With r2SCAN ΔSCF on r2SCAN+rVV10 geometries, we obtain for a surface Pd atom (bonded to 9 Pd, and to C of the adsorbate; 0.1 Å above the adsorbate-free surface's top heavy atom; one of 4 alike) beside the adsorbed product of the step CoCp(CO)2 → Co(C5H5)(CO)* + CO* on bare Pd(111) (coverage 0.95 per nm²) (remark: its lab check passed, but had no case like this; may be in another magnetic state; the product may have lower forms) a Pd 3d5/2 binding energy (referenced to the Fermi level, calibrated to one measured line) of 335.55 eV, a Pd 3d5/2 CLS relative to the substrate component of 0.46 eV, a Pd 3d5/2 CLS in the initial-state approximation, relative to the substrate peak of -0.02 eV and a Pd 3d5/2 final-state shift vs. the substrate line of 0.48 eV.